* c-elemental silicon, substitutional Mn (Mn_{Si}), charge 0, spin 3/2, about C3v symmetry, nucleus: Si with 4 Si at 2.35 to 2.37 Å, 3.84 Å from the atom with the most spin, mean of 6 alike: HSE06 (remark: may be spin-contaminated; the isotropic part lacks core polarization) smallest-magnitude principal value of the ²⁹Si hyperfine tensor -2.04 MHz, middle principal silicon-29 HFC value by magnitude -3.41 MHz, largest-magnitude principal component of A(²⁹Si) -3.82 MHz
* 4H-carborundum, O-vacancy pair (O_{C}–V_{Si}), 4H polytype, charge 0, spin 1, on the hexagonal site of C and the quasi-cubic site of Si, about Cs symmetry, nucleus: Si with 4 C at 1.82 to 1.92 Å, 3.67 Å from the atom with the most spin: HSE06 (remark: the isotropic part lacks core polarization) smallest-magnitude principal value of the ²⁹Si hyperfine tensor 10.5 MHz, middle principal silicon-29 HFC value by magnitude 10.6 MHz, largest-magnitude principal component of A(²⁹Si) 10.7 MHz
* beta-Si3N4 (P63/m), C on Si's site next to C on Si's site, charge +1, spin 1/2, about Cs symmetry, nucleus: Si with 4 N at 1.71 to 1.77 Å, 3.95 Å from the atom with the most spin, mean of 2 alike: HSE06 (remark: the isotropic part lacks core polarization) smallest-magnitude principal value of the ²⁹Si hyperfine tensor -2.39 MHz, middle principal silicon-29 HFC value by magnitude -2.51 MHz, largest-magnitude principal component of A(²⁹Si) -4.77 MHz
* low quartz (silicon dioxide), oxygen divacancy (V_{O}–V_{O}), charge +1, spin 1/2, about C1 symmetry, nucleus: Si with 4 O at 1.61 to 1.62 Å, 3.07 Å from the atom with the most spin: HSE06 (remark: this charge is never the stable one; the isotropic part lacks core polarization) smallest-magnitude principal value of the ²⁹Si hyperfine tensor -21.7 MHz, middle principal silicon-29 HFC value by magnitude -21.8 MHz, largest-magnitude principal component of A(²⁹Si) -27.1 MHz